Simulation summary

- CaMgSi$_{2}$P$_{4}$ (#82), (100)-oriented surface, slab thickness = 6.3 Å: PET-OMat-S (machine-learned potential) surface formation energy 0.77 J m⁻²